near-interfacial O_i defect in an a-SiO₂/a-InGaZnO₄ stack, 1.2 Å into the amorphous InGaZnO4 from interface 1, bonded to 1 In + 1 O at charge +2, bonded to 2 Ga + 1 In at charge -2 / HSE (remark: one site in one model; the defect moves or rebonds away from this site; this method missed its lab check) / transition level above valence band of amorphous InGaZnO4 (+1/0): 1.26 eV / transition level below conduction band of amorphous InGaZnO4 (+1/0): 1.36 eV / transition level above valence band of amorphous SiO2 (+1/0): 1.64 eV / transition level below conduction band of amorphous SiO2 (+1/0): 5.84 eV